Calculated properties

[PBEsol ΔSCF on r²SCAN+rVV10 geometries] low-cristobalite SiO2(101) covered with OCH3 at an areal density of 4.9 nm⁻², Al atom (in CH3AlCl; bonded to C and Cl, and to 2 O of the surface) of reacted AlMe2Cl (split into CH3AlCl (on O) and C2H6 (with CH3 from the slab, with no bond to the surface)), coverage 0.61 per nm² (remark: not checked against measurements; other products may be lower): Al 2p3/2 XPS chemical shift vs. gas-phase Al(CH3)2Cl (its Al bonded to 2 C and Cl) = -1.78 eV
[PBEsol on HSE06 geometries] zinc-blende GaAs, As–Te defect pair (AsGa–TeAs), charge 0, spin 1/2, about C3v symmetry, nucleus: As with 3 Ga at 2.44 to 2.45 Å and 1 As at 2.51 Å, 2.51 Å from the atom with the most spin, mean of 3 alike: arsenic-75 quadrupolar coupling constant CQ = 59.6 MHz, net spin within the atom's Voronoi cell = 0.077 electrons
[LAK with a full core hole on r²SCAN geometries] amorphous In-Ga mixed oxide with a molar In-to-Ga ratio of 3:1, O atom (neighbours In at 2.11 Å (which has 6 O), In at 2.12 Å (6 O), In at 2.14 Å (6 O), In at 2.34 Å (6 O)), defect-free, quenched sample 3, 1 eV broadening, energy scale calibrated to ZnO's measured peak (remark: not checked against measurements; a learned potential made the glass): absolute height of the 1st of 2 peaks in the oxygen K-edge absorption spectrum = 0.95 Mb, cross section at the 2nd of 2 maxima in the O K-edge NEXAFS = 0.86 Mb
[HSE06 (partly with r²SCAN force constants) + T-matrix and Boltzmann transport] cubic In2O3, N substitutional on O (NO), charge -1, no free-carrier scattering, 1e20 defects/cm³ (remark: the same calculation in r2SCAN missed its lab check on dopants that give free carriers; the defect's scattering is probably a little low): κL (300 K, defect IFC perturbation only) = 12.5 W/mK
[r²SCAN on HSE06 geometries] wurtzite GaN (P63mc), interstitial Mo, charge +3, spin 3/2, about Cs symmetry, nucleus: Ga with 4 N at 1.91 to 2.02 Å, 2.81 Å from the atom with the most spin (remark: the isotropic part lacks core polarization; in a test radical the isotropic part was over 25% off the all-electron value): ⁶⁹Ga isotropic hyperfine coupling = 8.03 MHz, dipolar hyperfine coupling T(⁶⁹Ga) (A∥ = A_iso + 2T) = -0.36 MHz
[HSE06 on r²SCAN geometries] Zn2SnO4 (P4122) with Zr at 3.1×10²¹ cm⁻³ on 12.5% of Zn sites, periodic array of neutral dopants, site beside 4 O, at the undoped r2SCAN lattice, site symmetry 1, no spin-orbit coupling (remark: not checked against measurements; the host is distorted throughout the cell; another form is close in energy, and other methods may prefer it): shift on doping of the fourth-lowest level into which the valence band edge splits = 0.070 eV, spectral weight of the fourth-lowest level into which the valence band edge splits = 17 %
[r2SCAN] amorphous multicomponent oxide with In, Ga and Zn cations in a mole ratio of 1:1:2, O atom (of a hydroxyl; neighbours Zn at 2.01 Å (which has 4 O), Zn at 2.02 Å (4 O), Zn at 2.03 Å (3 O); H at 0.987 Å; 0.99 Å from the defect) at interstitial H (charge -1; as a hydroxyl; nearest metals Zn at 2.4 Å, Zn at 2.4 Å, Zn at 2.5 Å, Zn at 2.8 Å and In at 2.9 Å) (remark: such values missed their lab check; a learned potential made the glass; it may ionize in a larger cell; metals trap two of the electrons, and in HSE06 such forms are almost never as stable as charge +1; includes a lasting rearrangement of the glass): ¹⁷O QCC (C_Q) = -5.25 MHz, quadrupolar asymmetry = 0.13
[r²SCAN with a full core hole] amorphous multicomponent oxide with In, Ga and Zn cations in a mole ratio of 2:3:1, O atom (neighbours Zn at 1.88 Å (which has 4 O), In at 2.07 Å (5 O), In at 2.09 Å (6 O)), defect-free, quenched sample 4, 1 eV broadening, energy scale calibrated to ZnO's measured peak (remark: such values missed their lab check; a learned potential made the glass): O K-edge absorption onset at a cross section of 0.25 Mb = 531.50 eV, O K-edge XAS centroid (528–548 eV) = 538.54 eV, photon energy of the 1st of 4 absorption maxima at the oxygen K edge = 533.4 eV, energy position of oxygen K-edge XANES peak 2 of 4 = 536.8 eV, hν at O K-edge XAS peak 3 of 4 = 540.5 eV, energy of the 4th of 4 peaks in the oxygen K-edge X-ray absorption spectrum = 543.7 eV
[HSE06 on r²SCAN geometries] amorphous InGaZnO4 generated with a cooling rate of 270 K/ps, H atom (neighbours Zn at 1.69 Å (which has 4 O), In at 1.78 Å (4 O); nearest O at 2.60 and 2.62 Å) at an O vacancy holding one H (charge 0; as H on metal; the missing O was bonded to 2 In, 1 Ga and 1 Zn; nearest metals In at 2.1 Å, Zn at 2.2 Å, In at 2.3 Å, Ga at 3.2 Å and Ga at 3.4 Å) (remark: not checked against measurements; a learned potential made the glass; it may ionize in a larger cell; this form is never the stable one in HSE06): ¹H isotropic hyperfine coupling constant = 45.1 MHz, principal value of A(¹H) with the smallest magnitude = 43.1 MHz, principal ¹H hyperfine coupling constant of intermediate magnitude = 43.1 MHz, principal ¹H hyperfine coupling constant of greatest magnitude = 49.2 MHz
[HSE06] diamond (C), substitutional Se (SeC), net spin 0 μB at charge 0 and 1 μB at charge -1, in a metastable form at charge 0 (remark: such energies were too low in their lab check): vertical excitation energy from the defect level to the CBM, initial charge state -1 = 0.29 eV, vertical transition energy for radiative hole capture, initial charge state -1 = 5.00 eV
[PBEsol] bare (0001) facet of β-phase Si3N4, band of the C-C stretch of CH3 bonded to C (mixed with the N-C stretch of CH3 bonded to N; the 2nd highest in wavenumber of 3 such; 2 modes per cell) at the reacting site after the step Hf(NEtMe)4 → Hf(NEtMe)3* + NEtMe*, 1.5 nm² cell (remark: the product may have lower forms): average length of the stretching bonds = 1.518 Å
[harmonic transition-state theory on rev-vdW-DF2] reaction Cu(hfac)(vtms)* → Cu(CF3C(O)CC(CF3)O)(vtms)* + H* on Al-terminated θ-CuAl2(001) precovered with 1.6 hfac per nm², 1.83 nm² cell, hfac: hexafluoroacetylacetonate, vtms: vinyltrimethylsilane, SiC5H12 (remark: this method missed its lab check on clean surfaces' barriers; the surface itself rearranges; the layer rearranges into a higher form than its reference, and a lower one may exist; may be too fast, as any rise to the separated fragments isn't counted): log10 kf(200 °C) in s⁻¹ = -10.5, log10 kf(300 °C) in s⁻¹ = -6.4, log10 kf(400 °C) in s⁻¹ = -3.5, log10 of the unblocked reaction probability per gas-surface encounter at 300 °C (no blocking by the layer) = -5.1
[harmonic transition-state theory on r²SCAN+rVV10//rev-vdW-DF2] reaction Rh(cod)* → Rh(cyclo[CCH2CH2CHCHCH2CH2CH])* + H* on Rh(100), cod: 1,5-cyclooctadiene (remark: the same calculation in rev-vdW-DF2 missed its lab check on barriers): log10 kf(200 °C) in s⁻¹ = 11.6, log10 kf(300 °C) in s⁻¹ = 11.6, log10 kf(400 °C) in s⁻¹ = 11.7, lg(k_rev/s⁻¹) at 300 °C, site-normalised, unit coverages = 7.2
[r²SCAN+rVV10] TiN(111), with a full layer of NH in the places of the next N, band of the bend of NH bonded to three Ti (mixed with the symmetric Ti-N stretch of NH bonded to three Ti; Ti-N stretch of NH bonded to three Ti; the 2nd highest in wavenumber of 3 such; 10 modes per cell), 0.9 nm² cell (remark: an idealized termination; less sure, as it couples to atoms that were held): assigned motion's contribution to the vibrational band = 74 %
[optB86b-vdW on r²SCAN geometries] Mo3Si (No. 223), cadmium impurity atoms dissolved, rich limits set by the pure elements or spontaneous vacancies, ignoring other compounds (remark: the same calculation in r2SCAN missed its lab check; this route is in doubt): equilibrium activation energy Q for diffusion via Mo vacancies in the Mo-rich limit, measured from its lowest-energy site = 5.95 eV, equilibrium activation energy for diffusion by the Mo vacancy mechanism, relative to its most stable site (Si-rich limit) = 3.91 eV
[HSE06 ΔSCF on r²SCAN+rVV10 geometries] clean monoclinic HfO2(001) surface, surface Hf atom (bonded to 6 O, and to F of the adsorbate; 1.1 Å below the adsorbate-free surface's top heavy atom; Hf-O 1.97 to 2.62 Å, Hf-adsorbate F 2.16 Å) beside reacted hexafluorobutadiene (split into C4F4 (on Hf and O) and 2 × F (on Hf)), coverage 0.95 per nm² (remark: its lab check passed, but had no case like this; the surface is metastable, as it has a lower form; its calibration, in a metal, may not carry over; other products may be lower; less sure for a transition metal in a compound): binding energy Eb of the hafnium 4f7/2 level with respect to the vacuum level of the surface without adsorbates (calibrated to one measured line) = 21.80 eV
[PBEsol on rescaled r²SCAN geometries] Al3Hf (I4/mmm), free-standing 1.99 nm thick (001) film, D022 structure, 9 atomic layers, both faces Al-terminated: electronic density of states at the Fermi energy, N(EF) = 0.390 states/(eV atom)
[r2SCAN] InAlP2 (P-4m2) with Sn on 3.12% of the Al sites (3.4×10²⁰ cm⁻³), ordered alloy, periodic array of neutral dopants, at the undoped r2SCAN lattice (remark: not checked against measurements): mean lattice strain Δa/a on cell relaxation = 0.175 %, relative change in lattice parameter c on relaxing the cell = 0.129 %, relative linear expansion perpendicular to c expected on cell optimization = 0.197 %, lattice strain Δa/a0 normalised by the number of dopant atoms per unit volume = 5.14 Å^3, calculated shift in band-gap energy when only the dopants' lattice strain is included = 0.011 eV
[binary-encounter-Bethe (BEB) theory on G0W0 levels//ωB97X-D3(BJ)] gaseous ZnMe(NiPr2), name: (diisopropylamido)(methyl)zinc (remark: not checked against measurements): Maxwellian electron-impact ionization rate coefficient at Te = 2 eV = 8.2e-16 m³/s, Maxwellian electron-impact ionization rate coefficient at Te = 3 eV = 5.7e-15 m³/s, Maxwellian electron-impact ionization rate coefficient at Te = 5 eV = 3.5e-14 m³/s, Maxwellian electron-impact ionization rate coefficient at Te = 10 eV = 1.8e-13 m³/s
[RPBE//rev-vdW-DF2] reaction Co(EtCp)2(g) + 5 HCHO(g) → Co(s) + 2 cyclo[C(CHCH3)CHCHCHCH](g) + 5 CO(g) + 6 H2(g) (remark: this method missed its lab check, putting depositions too far uphill): ΔEel for the reaction = 3.25 eV, Gibbs free energy of reaction at 200 °C and 1 bar partial pressure of each gas = -2.35 eV, Gibbs free energy of reaction at 300 °C and 1 bar partial pressure of each gas = -3.28 eV, Gibbs free energy of reaction at 400 °C and 1 bar partial pressure of each gas = -4.22 eV
[HSE06] MgO (Fm-3m), Os on Mg's site, charge +3, spin 3/2, about Oh symmetry, nucleus: Mg with 6 O at 2.03 to 2.18 Å, 3.06 Å from the atom with the most spin, mean of 12 alike: ²⁵Mg NQCC = -3.25 MHz, η_EFG = 0.49, net spin within the atom's Voronoi cell = 0.003 electrons, s-projected spin magnetization within the atom's PAW sphere = 0.001 electrons
[r²SCAN+rVV10] mono-F-terminated Si(100)-(2×1) (one F bonded to each dimer atom), etch step (*O)(*Si)(*SiF)SiF + F(g) → (*O)(*SiF)SiF2 + *Si• (F• breaking the Si-Si back bond; O inserted in one of its back bonds), 1.18 nm² cell (remark: its electronic state is in doubt): new Si–F bond length in the product = 1.58 Å
[HSE06] O_i near the a-HfO2/a-InGaZn4O7 interface, 1.6 Å into the amorphous HfO2 from interface 2, bonded to 1 O at charge +2, bonded to 1 Hf + 1 In + 2 Zn at charge -2 (remark: one site in one model; shallow levels aren't counted; the defect moves or rebonds away from this site; its depth differs with its charge): thermodynamically stable charge state with EF at the valence band maximum of amorphous InGaZn4O7 = 2 e, q(EF = E_CBM), a-InGaZn4O7 = -2 e
[LDA] polar orthorhombic (Pca21) ZrO2 with Sr on 3.12% of the cation sites and Nb on 6.25% of the cation sites, stress-free, one quasi-random Zr29Nb2SrO64 cell, uniform polarization reversal with the polar and spacer layers swapping roles (remark: the same calculation in r2SCAN+rVV10 missed its lab check; real films switch at far lower fields): forward-switching intrinsic Ec, from the steepest gradient of the energy–polarization path = 9.5 MV/cm, intrinsic switching field from the maximum slope of the energy path, backward = 9.3 MV/cm